Crystal & Symmetry & Case & Method & Remark & Result \\
\hline
the gas-phase protolysis NbBr5 + (CH3)3CNH2 → Nb((CH3)3CNH)Br4 + HBr & - & - & PW6B95-D3(BJ)//ωB97X-D3(BJ) & the same calculation in ωB97M-V missed its lab check on activation energies & activation enthalpy at 298 K relative to the separated reactants on the singlet surface 33.8 kJ/mol \\
non-crystalline In-Zn oxide of metal composition In:Zn = 5:1 & - & In atom (bonded to 6 O; 2.62 Å from the defect) at an O vacancy holding two H (charge +2; as one H on metal and a hydroxyl; the missing O was bonded to 2 In and 1 Zn; nearest metals Zn at 1.9 Å, In at 2.3 Å, In at 2.5 Å, Zn at 2.7 Å and In at 3.4 Å) & r²SCAN & not checked against measurements; a learned potential made the glass; without the cell's charged background, about 0.2 eV higher per unit of positive charge; with the core hole its sign may differ & initial-state In 1s core-level binding energy shift relative to the In average in the defect-free film 0.31 eV; In 1s binding energy shift without final-state effects, relative to the same atom in the absence of the defect 0.13 eV \\
rearranged form of amorphous Al2O3 with OH & - & recoil ejection of Al(OH) from the surface, kick along the outward normal to the group Al(OH) as a whole, which has 3 Al-O bonds to the surface and whose Al lies 1.63 Å below the highest atom, 1.11 nm² cell at 0 K, one trajectory after a recoil of 17.14 eV, the departing fragment being the kicked atoms with any ligands that hung on them, less any that have broken away & r2SCAN molecular dynamics & a learned potential made the glass & sphere-projected magnetic moment of the leaving fragment at 83.8 fs 0.21 μB \\
non-crystalline In-Ga oxide of metal composition In:Ga = 1:2 & - & O atom (neighbours Ga at 1.87 Å (which has 5 O), In at 2.10 Å (5 O), In at 2.17 Å (6 O), In at 2.47 Å (6 O)), defect-free quenched configuration #5, spectral broadening 1 eV, measured ZnO peak used as the energy calibration standard & LAK with a full core hole on r2SCAN geometries & such values missed their lab check; a learned potential made the glass & oxygen K-edge XAS onset (0.25 Mb cross-section threshold) 532.02 eV; O K-edge XAS centroid (528–548 eV) 538.70 eV; position of the 1st of 3 absorption peaks at the O K edge 533.5 eV; absorption peak position E_peak at the O K edge (peak 2 of 3) 539.3 eV; energy of the 3rd of 3 peaks in the O K-edge XAS spectrum 543.4 eV \\
α-cristobalite SiO2(101) surface with 4.9 single silanol groups per nm² & - & band of the O-H stretch of OH bonded to Hf and Si (one mode per cell) at the reacting site before the step Hf-O-H* + ZnEt2 → Hf-O-ZnEt* + C2H6 (earlier: HfCl4 binds at O-H and loses Cl as HCl, then H2O replaces the grafted group's Cl with OH, releasing HCl (three times)), A_cell = 1.6 nm² & PBEsol & not checked against measurements & out-of-plane IR intensity per cell 23 km/mol \\
amorphous In-Ga-Zn oxide (In:Ga:Zn = 1:1:2) & - & Ga atom (bonded to 4 O; 3.82 Å from the defect) at an O vacancy holding one H (charge -1; as H on metal; the missing O was bonded to 2 In and 2 Zn; nearest metals Zn at 1.7 Å, Zn at 2.0 Å, In at 2.1 Å, In at 2.1 Å and In at 3.1 Å) & r²SCAN & such values missed their lab check; a learned potential made the glass; it may ionize in a larger cell; metals trap two of the electrons, and in HSE06 such forms are almost never as stable as charge +1 & quadrupole interaction constant C_Q of the ⁷¹Ga nucleus 15.2 MHz; ηQ 0.79 \\
the reaction SiH3Cl* → SiH2Cl* + H* on Si-terminated tetragonal MoSi2(112) precovered with 8.1 Cl per nm² & - & 1.24 nm² cell & harmonic transition-state theory on r2SCAN+rVV10//rev-vdW-DF2 & the same calculation in rev-vdW-DF2 missed its lab check on clean surfaces' barriers; the surface itself rearranges; the layer has a lower arrangement that the search missed; the layer rearranges into a higher form than its reference, and a lower one may exist; may include a further rebuilding of the surface & log10 kf(200 °C) in s⁻¹ -6.2; log10 kf(300 °C) in s⁻¹ -3.0; log10 kf(400 °C) in s⁻¹ -0.7 \\
gas-phase reaction Hf(MeCp)2(CH3)2 + cyclo[OSiH2OSiH2OSiH2] → Hf(OSiH2OSiH2OSiH2(cyclo[C(CH3)CHCHCHCH]))(MeCp)(CH3)2 & - & second reactant: a molecular model of a siloxane ring of three Si; surface modeled: silica & r2SCAN-D4//ωB97X-D3(BJ) & not checked against measurements; another of the model's groups binds in the highest saddle, which may lie too low & activation enthalpy at 298 K relative to the separated reactants on the singlet surface 178.1 kJ/mol \\
GaAs & - & Cr at the Ga position (Cr_Ga), charge 0, spin 3/2, about C3v symmetry, nucleus: As with 4 Ga at 2.45 to 2.46 Å, 6.18 Å from the atom with the most spin, mean of 6 alike & HSE06 & - & spin density integrated over the atom's Voronoi cell -0.017 electrons; site-projected net spin of p character (PAW sphere) -0.010 electrons \\
elementary step SiF2(CH3)2* + * → SiF(CH3)2* + F* on Pt(111) & - & - & harmonic transition-state theory on RPBE//rev-vdW-DF2 & - & log10 of the reverse rate constant in s⁻¹ at 300 °C, per site at unit coverages 11.2; base-10 logarithm of the reactive sticking coefficient at 300 °C -19.9 \\
a single Zr adatom on Cu(110) & - & - & PBEsol & the same calculation in r2SCAN+rVV10 missed its lab check on barriers; the adatom is metastable, as it's lower once it enters or rearranges the surface & hopping diffusion barrier E_hop along the lowest-barrier direction 0.032 eV; adatom migration barrier for hopping in the second most favorable direction 1.968 eV; Ea (exchange mechanism, adatom with surface atom) 0.034 eV \\
splitting of surface-bound N2H4 into 2 surface-bound NH2 fragments on the (211) face of rhodium already carrying 9.4 NH per square nanometer & - & lateral cell area: 1.07 nm² & harmonic transition-state theory on r2SCAN+rVV10//rev-vdW-DF2 & the same calculation in rev-vdW-DF2 missed its lab check on clean surfaces' barriers; the barrier may be too high, as the path starts above the reactants' lowest state; the layer rearranges into a higher form than its reference, and a lower one may exist; the slab's lower magnetic state isn't used & log10 kf(200 °C) in s⁻¹ 3.1; log10 kf(300 °C) in s⁻¹ 4.8; log10 kf(400 °C) in s⁻¹ 5.9; log10 of the reverse rate constant in s⁻¹ at 300 °C, per site at unit coverages -9.2 \\
TiSi & Pnma & interstitial N next to a vacancy of Ti & r²SCAN & - & relaxation volume V_rel calculated with a supercell of 192 lattice sites -1.6 Å3; nearest defect atom–Si distance 1.90 Å; N–vacancy-centre distance 1.62 Å; Bader charge of the N defect atom -2.00 e \\
Ru(EtCp)2 adsorbed on hydroxylated monoclinic HfO2(001), with 7.6 bridging OH per nm² & - & intact molecule, surface coverage 0.95 nm^-2 & r2SCAN+rVV10 & not checked against measurements & electronic adsorption energy ΔE_ads, exothermic negative -1.10 eV \\
amorphous 1:1:4 indium-gallium-zinc oxide & - & O atom (neighbours Zn at 1.96 Å (which has 4 O), Zn at 2.00 Å (4 O), In at 2.13 Å (5 O), In at 2.19 Å (5 O)), defect-free quenched configuration #5, spectral broadening 1 eV, measured ZnO peak used as the energy calibration standard & LAK with a full core hole on r2SCAN geometries & such values missed their lab check; a learned potential made the glass & oxygen K-edge XAS onset (0.25 Mb cross-section threshold) 531.73 eV; O K-edge XAS centroid (528–548 eV) 538.46 eV; position of the 1st of 3 absorption peaks at the O K edge 533.9 eV; absorption peak position E_peak at the O K edge (peak 2 of 3) 538.3 eV; energy of the 3rd of 3 peaks in the O K-edge XAS spectrum 545.8 eV \\
restructured C54 TiSi2(001) with 11.5 I nm⁻² adsorbed on the initially bare surface & - & reaction I(g) → I(surface), A = 1.57 nm² per surface cell & r2SCAN+rVV10 & not checked against measurements; a rebuilt layer, which a real surface needn't reach & mean differential reaction energy over the range from zero to this coverage -2.33 eV \\
RhAl & Pm-3m, No. 221 & vacancy-assisted In migration, occupying the Rh lattice site, associated with a missing Rh atom & r²SCAN & - & net atomic charge of In from Bader analysis, lowest-energy state -0.32 e; m_In, lowest-energy state 0 μB; ground-state relaxation volume 5.6 Å3; closest In-Al contact in the lowest-energy structure 2.71 Å; closest In-Rh contact in the lowest-energy structure 2.92 Å \\
splitting of chemisorbed AlHF into adsorbed AlH and a fluorine adatom on Al-terminated Ni2Al3(10-11) & - & - & harmonic transition-state theory on rev-vdW-DF2 & this method missed its lab check on barriers & log10 kf(200 °C) in s⁻¹ 9.3; log10 kf(300 °C) in s⁻¹ 9.9; log10 kf(400 °C) in s⁻¹ 10.3; log10 of the reverse rate constant in s⁻¹ at 300 °C, per site at unit coverages 8.4 \\
zinc-blende SiGe & - & Sn at the Ge position next to a Si vacancy (Sn_Ge–V_Si), an ordered alloy, charge -1, spin 1/2, about Cs symmetry, nucleus: Ge with 3 Si at 2.40 to 2.46 Å and 1 Sn at 2.94 Å, 3.75 Å from the atom with the most spin & r2SCAN on HSE06 geometries & sensitive to the k-mesh; rough, as it's sensitive to the k-mesh; the isotropic part lacks core polarization & ⁷³Ge Fermi contact hyperfine interaction 30.5 MHz; anisotropic ⁷³Ge hyperfine coupling constant b (A∥ = a + 2b) 1.65 MHz \\
beta-Ga2O3 & C2/m, No. 12 & F at the O position next to Mg at the Ga position (F_O–Mg_Ga), charge +1, spin 1/2, on the O site with 3 Ga at a mean 1.91 Å and the Ga site with 6 O at a mean 2.00 Å, about C1 symmetry, nucleus: O with 3 Ga at 1.85 to 1.93 Å, 2.77 Å from the atom with the most spin & r2SCAN on HSE06 geometries & in a test radical the isotropic part was over 25% off the all-electron value & ¹⁷O isotropic hyperfine coupling constant -5.89 MHz; anisotropic ¹⁷O hyperfine coupling constant b (A∥ = a + 2b) -8.00 MHz \\
the aqueous cleavage of the Si-O bond of Si(OH)3-OB(OH)3⁻ (a cluster model of borosilicate glass) by OH⁻ with N(CH3)4⁺ & - & 3 further explicit waters, etchant at 1 mol/L, its parts already together, associative path & ωB97M-V/C-PCM//B3LYP-D4 & this method missed its lab check; the change with temperature is unreliable & log10 k (Eyring, per bond, k in s⁻¹, 80 °C, 1 M preassociated etchant) 4.0 \\
S-doped β-Ga2O3 (C2/m, 1.11% of O sites substituted, 6.3×10²⁰ cm⁻³) & - & q = 0 dopants in a periodic supercell, 3 Ga first neighbours incl. 1 tetrahedral Ga, undoped-host r2SCAN lattice parameters, scalar-relativistic & r²SCAN & the same calculation in HSE06 missed its lab check; other states lie between the host-like edges & theoretical bandgap shift upon doping, measured between the host-like band edges 0.102 eV \\
amorphous 5:1:6 indium-gallium-zinc oxide & - & O atom (of a hydroxyl; neighbours Zn at 2.04 Å (which has 4 O), Zn at 2.22 Å (5 O), In at 2.52 Å (6 O); H at 0.970 Å; 0.97 Å from the defect) at interstitial H (charge +1; as a hydroxyl; nearest metals Zn at 2.4 Å, Ga at 2.6 Å, Zn at 2.6 Å, Zn at 2.7 Å and In at 2.8 Å) & r2SCAN with half a core hole & such values missed their lab check; a learned potential made the glass & chemical shift of the O K absorption edge onset vs. the same atom with the defect absent 2.30 eV; change in oxygen K-edge X-ray absorption centroid energy from that of the same atom without the defect 1.24 eV \\
second intermediate in the aqueous cleavage of the Si-O bond of Si(OH)3-OC2H5 (a cluster model of deposited SiO2) by HF & - & 3 further explicit waters, etchant at 1 mol/L, associative path; at this point: adduct & B3LYP-D4/C-PCM & - & Si–O distance to the leaving group 1.870 Å; Si–F bond distance (new bond) 1.707 Å; angle between the newly formed bond and the leaving-group bond 179 ° \\
β-ZrF4(100) carrying one extra ZrF4 formula unit & - & reaction Zr(NH2)2* + 2 F* → ZrF2(NH2)2(g) at the added Zr atom (originally bonded to 6 F), A = 1.54 nm² per surface cell & HSE06-D3(BJ)//r2SCAN+rVV10 & not checked against measurements; a state may be metastable & desorption energy of the volatile etch product 2.69 eV \\
tetragonal P42/nmc HfO2 with La and V substituting 3.12% and 3.12% of the cations, respectively & - & fully relaxed Hf30LaVO64 supercell, one special quasi-random structure & HSE06 on r2SCAN+rVV10 geometries & not checked against measurements; the tetragonal cell is distorted, and is tetragonal only on average & theoretical electronic band gap (counting any defect levels) 3.87 eV \\
TaSi2 & P6_222, No. 180 & migration of the Cl interstitial, 1 bar Cl2 atmosphere, fastest transport direction, lying in the (001) plane, ideal dilute solution assumed, compound formation excluded & RPBE + harmonic transition-state theory on rescaled r2SCAN geometries and vibrations & not checked against measurements; one saddle of the network is mostly a move of host atoms, with an assumed prefactor & log₁₀ of the permeability Φ (atoms m⁻¹ s⁻¹) at 100 °C -84.2; log₁₀ of the permeability Φ (atoms m⁻¹ s⁻¹) at 400 °C -38.8; log₁₀ of the permeability Φ (atoms m⁻¹ s⁻¹) at 800 °C -17.7 \\
hexagonal La2O3 & P-3m1, No. 164 & Sb at the La position (Sb_La), charge -1, spin 1/2, about Cs symmetry, nucleus: La with 7 O at 2.33 to 2.79 Å, 3.93 Å from the atom with the most spin & HSE06 & this charge is never the stable one & spin density integrated over the atom's Voronoi cell 0.004 electrons; site-projected net spin of p character (PAW sphere) 0.001 electrons; atomic d spin population ρd (PAW sphere) 0.003 electrons; f-electron spin density integrated over the atomic PAW sphere 0.001 electrons \\
amorphous 2:3:1 indium-gallium-zinc oxide & - & O atom (bonded to 2 Ga and 1 Zn; 3.35 Å from the defect) at interstitial H (charge -1; as H on metal; nearest metals Zn at 1.7 Å, Ga at 2.0 Å, In at 2.2 Å, In at 2.3 Å and Zn at 2.9 Å) & r²SCAN & such values missed their lab check; a learned potential made the glass; usually not the lowest form at this charge & ¹⁷O C_Q 4.68 MHz; ηQ 0.88 \\
amorphous 1:2:1 indium-gallium-zinc oxide & - & metal with a share of the trapped electrons at interstitial H (charge -1; with two electrons trapped on metals) & HSE06 on r2SCAN geometries & such values missed their lab check, which had only other elements; a learned potential made the glass; some sites may ionize in a larger cell; most sites include a lasting rearrangement of the glass; most sites are probably less stable than at charge +1 & mean absolute nuclear quadrupole coupling constant C_Q of indium-115 across 27 sites where that atom is indium 359 MHz; lowest absolute value of C_Q(¹¹⁵In) across 27 sites occupied by indium 217 MHz; maximum magnitude of the ¹¹⁵In quadrupolar coupling constant C_Q over 27 In sites 549 MHz; standard deviation (1σ) of the magnitude of the ¹¹⁵In quadrupolar coupling constant C_Q over 27 In sites 81 MHz; mean magnitude of the ¹¹⁵In quadrupolar coupling constant C_Q over the 9 sites coordinated by 3 O 393 MHz; mean magnitude of the ¹¹⁵In quadrupolar coupling constant C_Q over the 13 sites coordinated by 4 O 335 MHz \\
a-Si:H with 10 at.% H (H12Si108 model) & - & reaction Si-H + HBr → Si-Br + H2 of one molecule with one Si-H bond, attack on Si at one representative 1.5 Å bond, its nearest-neighbour distances being 1.50 Å to H and 2.33, 2.35 and 2.48 Å to Si, with the outgoing H attached to 1 Si & transition-state theory on r2SCAN+rVV10 & not checked against measurements; a learned potential made the glass; some cells of the glass have a lower form; no tunnelling or back reaction & log10 of the reaction rate per bond in s⁻¹ at 400 °C, in equilibrium with the gas at 1 bar -4.0; log10 of the reaction rate per bond in s⁻¹ at 900 °C, in equilibrium with the gas at 1 bar 0.1 \\
GaSb & - & Co at the Ga position (Co_Ga), defect conc. 1E20/cm3, q = -1, 3 unpaired e⁻, excl. free-carrier scattering & PBEsol (partly with r2SCAN force constants) + T-matrix and Boltzmann transport & the same calculation in r2SCAN missed its lab check on dopants that give free carriers; the defect's scattering is probably a little low; leaves out scattering by the defect's spin or reorientation; the host's gap nearly or wholly closes in this functional & κL (300 K, defect IFC perturbation only) 24.1 W/(m·K) \\